{"formula": "ZrSiO4", "sg": "I41/amd", "case": "interstitial Pd", "xc": "r²SCAN", "remark": "the spin is unsure; a lower state may be missing", "μ_Pd in the PAW sphere at defect charge state q = +3 [μ_B]": 0.56, "μ_Pd in the PAW sphere at defect charge state q = +1 [μ_B]": 0.69, "μ_Pd in the PAW sphere at defect charge state q = -3 [μ_B]": 0.03}